DFT-r2SCAN gives Ag on Si's site at the 30° Shockley partial in Si [Fd-3m] (Burgers vector 1/6⟨112⟩, line along ⟨110⟩, glide plane (111), core structure: glide set, with its core atoms paired along the line, one defect per 15.4 Å of line) a shortest interatomic distance to Ag at the core in charge state -1 of 2.42 Å, a net atomic charge of Ag at the dislocation core from Löwdin population analysis, charge state -1 of 0.73 e, a lowest-energy site to core center distance (q = -1) of 2.0 Å and a ΔV/V (Voronoi) of its most favorable site in the clean core (q = -1) of 8.2 %. DFT-r2SCAN gives interstitial Ag at the perfect screw dislocation in Ge [#227] (Burgers vector 1/2⟨110⟩, line along ⟨110⟩, core structure: glide set, reconstructed with a double period, one defect per 16.1 Å of line) a distance between silver and its closest atom in the bulk, charge +1 of 2.60 Å and a Löwdin charge of Ag in the bulk, charge state +1 of 0.84 e.